KBaB<sub>5</sub>O<sub>9</sub> (space group P2<sub>1</sub>/c, no. 14) by r2SCAN → bulk modulus 36 GPa
Ni<sub>7</sub>GaP<sub>2</sub> (space group I4/mmm, no. 139) by r2SCAN → bulk modulus 204 GPa
Sr<sub>2</sub>LaCu<sub>3</sub>O<sub>6</sub> (space group P4/mmm, no. 123) by r2SCAN → bulk modulus 115 GPa
LaCu<sub>2</sub>AlGe (space group P4/nmm, no. 129) by r2SCAN → bulk modulus 99 GPa
antiperovskite Pr<sub>3</sub>AlC (space group Pm-3m, no. 221) by r2SCAN → bulk modulus 64 GPa
CaLaO(BO<sub>3</sub>) (space group Pnma, no. 62) by r2SCAN → bulk modulus 101 GPa
La<sub>5</sub>Ga (space group C2/m, no. 12) by r2SCAN → bulk modulus 28 GPa
Ag<sub>5</sub>Hg<sub>4</sub>P<sub>8</sub>Cl<sub>5</sub> (space group C2/m, no. 12) by r2SCAN → bulk modulus 58 GPa